First-principles data

Co at the In position in bixbyite In2O3 (charge 0, spin 2, on the In site with 6 O at a mean 2.18 Å, about S6 symmetry, nucleus: In with 6 O at 2.13 to 2.24 Å, 3.81 Å from the atom with the most spin, mean of 6 alike) was studied in HSE06 (remark: the sign means little, as η is near 1), where its ¹¹⁵In nuclear quadrupole coupling constant equals 115 MHz and its η equals 0.93.
Within HSE06, Pt at the Ga position in InGaZnO4 (space group P2/m) (Ga and Zn ordered in rows, charge 0, spin 1/2, about Cs symmetry, nucleus: In with 6 O at 2.14 to 2.23 Å, 3.64 Å from the atom with the most spin, mean of 2 alike) is found to have a ¹¹⁵In nuclear quadrupole coupling constant of 164 MHz, a η of 0.75 and a spin density integrated over the atom's Voronoi cell of 0.000 electrons.